Computed values

PBEsol gives Mg2Cd2S3Se (P3m1) a bulk modulus of 56 GPa.
rSCAN gives MoRhPt (I4mm) a density of states N(E) averaged over approximately E_F ± 0.2 eV of 0.789 states/eV per atom and an average Fermi velocity of 5.006 10⁵ m/s.
r2SCAN0 gives CdIn2GeSbAs3 (Cm) (remark: doubtful) a calculated band gap of 1.0 eV.
HSE06 predicts that RbTlCuAuI4 (C2) has a V/N of 43 Å^3/atom.
LDA predicts that CsK2Bi (Immm) has a V/N of 38 Å^3/atom.
SevenNet-0 (machine-learned potential) predicts that La2RuZn3 (R-3m) (remark: doubtful: it relaxed to a cell whose proportions differ from the given one's by over 8%) has a V/N of 21 Å^3/atom.
HSE06 gives Pd2AuZn3 (P4/mmm) a lowest zone-center optical phonon frequency (negative if imaginary) of 59.38 cm^-1.
LAK predicts that SrPd2P2 (P4/mmm) has a density of states N(E) averaged over approximately E_F ± 0.2 eV of 0.331 states/eV per atom.